First-principles data

Formula  Symmetry  Case  Functional  Remark  Minimum distance from Nb to any other atom [Å]
niobium diarsenide  C2/m, monoclinic  starting from the C2 structure  PBE  -  2.679
NbTiO4  P21/c, monoclinic  -  PBEsol  -  1.999
YNb  Cm, monoclinic  -  PBE  -  2.600
ordered NaTa0.5Nb0.5O3  Fm-3m, cubic  at a pressure of 12 GPa  r²SCAN  doubtful  1.938
niobium pentoxide  P2/m, monoclinic  -  r²SCAN  -  1.901
Nb2S5  C2, monoclinic  -  PBE  -  2.254
lithium niobate  C2/m, monoclinic  -  PBEsol  -  1.944
NaNbO3  Pm  -  PBEsol  -  1.857
KNbO3  C2/m  -  PBE  -  1.971
fergusonite yttrium niobate  C2/c, monoclinic  -  PBE  -  1.862